First-principles data

* ordered In₀.₅Al₀.₅N (space group P3m1, no. 156), (112̄0) surface plane, 9.8 Å film: TPSS ionization potential 5.13 eV
* Mo₂WTaSi₈ (space group Cmm2, no. 35): revPBE (remark: doubtful: it includes the strain energy of another functional's geometry) energy of formation -0.39 eV per atom